Simulation summary

When gadolinium gallium oxide (GdGa3O6) [Cm] (same cell size and shape as InGa3O6) is calculated with MACE-MPA-0 (machine-learned potential) (remark: without LO-TO splitting), the maximum zone-center phonon frequency (no LO-TO splitting) is 778 cm^-1.
When GaAl6NAs6 [Cm] is calculated with GFN1-xTB (tight binding) (remark: without LO-TO splitting), the maximum zone-center phonon frequency (no LO-TO splitting) is 495 cm^-1.
We ran rev-vdW-DF2 on PbCdS2 [Amm2] and found that its density ρ is 6.670 g cm⁻³, its mean nearest-neighbour distance is 2.695 Å, its lattice parameter a is 4.115 Å, its b is 3.943 Å, its c-axis length is 11.78 Å and its ⟨dNN⟩ (S site, 3-fold coordination) is 2.802 Å.
We ran DFT-PBEsol on FePtNi [P3m1] and found that its c-axis unscreened plasma energy is 5.167 eV, its ρ × λ (directional average) is 6.733 10⁻¹⁶ Ω m², its ab-plane ρ × λ is 5.605 10⁻¹⁶ Ω m² and its out-of-plane (c-axis) ρλ product is 11.27 10⁻¹⁶ Ω m².
We ran PET-OMAD-S (machine-learned potential) on PbSiGe2 [Pmm2] and found that its ΔHf is 0.2 eV/atom.
When cadmium telluride (CdTe) (applied [110]–[001] shear of +4.5%) is calculated with HSE06@PBE, the calculated electronic band gap is 1.3 eV. When unstrained CdTe (F-43m) is measured, the band gap is 1.5 eV (bulk).
We ran revPBE on ordered Mg0.5Zn0.5O [R-3m] (biaxial ε∥ = -0.8%, (0001) plane) and found that its strain energy Es is 1.362 meV atom⁻¹ and its average in-plane stress (tensile positive) is -2.692 GPa.
When silver palladium lead oxide (Ag2PdPbO4) [I-4m2] is calculated with MACE-MPA-0 (machine-learned potential), the average volume per atom is 14 A^3/atom.